DFT results

Within r²SCAN+U, Ti4O5 (I4/m) is found to have an isochoric specific heat at 298 K of 0.637 J/(g K). KNaGdTaO$_{5}$ (P4/nmm, no. 129) was studied in r2SCAN, where its isochoric specific heat at 298 K equals 0.378 J/(g K). Within r²SCAN+rVV10, KAuSe2 (P4/mbm) is found to have an isochoric specific heat at 298 K of 0.244 J/(g K). KNdGeS$_{4}$ (P2$_{1}$, no. 4) was studied in r²SCAN+rVV10, where its isochoric specific heat at 298 K equals 0.415 J/(g K). CoSbS (P2$_{1}$3, no. 198) was studied in r2SCAN, where its isochoric specific heat at 298 K equals 0.316 J/(g K). GaAlO$_{3}$ (R32, no. 155) was studied in r2SCAN, where its isochoric specific heat at 298 K equals 0.591 J/(g K). Within r2SCAN, orthorhombic La(CO$_{3}$)(OH) (P2$_{1}$2$_{1}$2$_{1}$, no. 19) is found to have an isochoric specific heat at 298 K of 0.504 J/(g K). Ca2PF (Pmmn) was studied in r2SCAN, where its isochoric specific heat at 298 K equals 0.699 J/(g K). AgPtO2 (P2/m) was studied in r2SCAN, where its isochoric specific heat at 298 K equals 0.234 J/(g K). CdGaSbTe (R3m, no. 160) was studied in r²SCAN+rVV10, where its isochoric specific heat at 298 K equals 0.223 J/(g K). Sr$_{6}$N$_{2}$Te$_{3}$ (R$\bar{3}$c, no. 167) was studied in r²SCAN+rVV10, where its isochoric specific heat at 298 K equals 0.276 J/(g K). Within r2SCAN, K$_{2}$AlF$_{5}$ (P4/mmm, no. 123) is found to have an isochoric specific heat at 298 K of 0.832 J/(g K). K$_{2}$BaTa$_{2}$O$_{7}$ (I4/mmm, no. 139) was studied in r2SCAN, where its isochoric specific heat at 298 K equals 0.355 J/(g K). SrVO(PO4) (C2/c) was studied in r²SCAN+U, where its isochoric specific heat at 298 K equals 0.558 J/(g K). Within r2SCAN, Gd$_{11}$Y$_{5}$O$_{24}$ (C2, no. 5) is found to have an isochoric specific heat at 298 K of 0.322 J/(g K). Within r2SCAN, K$_{2}$Na$_{4}$Be$_{2}$O$_{5}$ (P4$_{2}$/mnm, no. 136) is found to have an isochoric specific heat at 298 K of 0.945 J/(g K). Within r2SCAN, ZnPtF6 (R-3) is found to have an isochoric specific heat at 298 K of 0.436 J/(g K). Within r²SCAN+U, NiMn$_{2}$Ti$_{3}$(PO$_{4}$)$_{6}$ (R3, no. 146) is found to have an isochoric specific heat at 298 K of 0.667 J/(g K). Within r2SCAN, trigonal K$_{2}$GeF$_{6}$ is found to have an isochoric specific heat at 298 K of 0.711 J/(g K). Within r2SCAN, CsCOF$_{3}$ (P2$_{1}$/c, no. 14) is found to have an isochoric specific heat at 298 K of 0.491 J/(g K). Ca$_{5}$Sb$_{2}$Te$_{2}$ (Cmce, no. 64) was studied in r²SCAN+rVV10, where its isochoric specific heat at 298 K equals 0.309 J/(g K). KSbCl6 (C2/c) was studied in r²SCAN+rVV10, where its isochoric specific heat at 298 K equals 0.499 J/(g K). K$_{2}$Co(CO$_{3}$)$_{2}$·4H$_{2}$O (P2$_{1}$/c, no. 14) was studied in r²SCAN+U+rVV10, where its isochoric specific heat at 298 K equals 0.908 J/(g K). Al$_{2}$BiP (I$\bar{4}$2d, no. 122) was studied in r²SCAN+rVV10, where its isochoric specific heat at 298 K equals 0.298 J/(g K).